Calculated properties

Within DFT-PBEsol, VPdGa$_2$ (P4/mmm, No. 123) (constrained to the VNiGa$_2$ lattice) is found to have a D(E) averaged from about 0.2 eV below to about 0.2 eV above E$_F$ of 0.517 states/eV per atom, an average electron speed at the Fermi level of 3.843 10⁵ m/s, a polarization-averaged intraband plasma energy of 4.539 eV, an in-plane Drude plasma frequency of 4.109 eV, a c-axis Drude plasma frequency of 5.294 eV and a ρ × λ (directional average) of 11.16 10⁻¹⁶ Ω m².
Pt3Si2 (P-3m1) was studied in SCAN, where its enthalpy of formation equals -0.7 eV atom⁻¹.